DFT results

rhombohedral FeO3Rh (R-3); r2SCAN+U; maximum local magnetic moment 3.87 μ_B; magnetisation μ_0M 0.00 T; magnetic energy difference ΔE = E_other − E_FM (lowest-energy other order) -23 meV per magnetic atom
Tl3Cu2V2O8 (P-1); r2SCAN+U; maximum local magnetic moment 0.68 μ_B; magnetisation μ_0M 0.00 T; magnetic energy difference ΔE = E_other − E_FM (lowest-energy other order) -1.7 meV per magnetic atom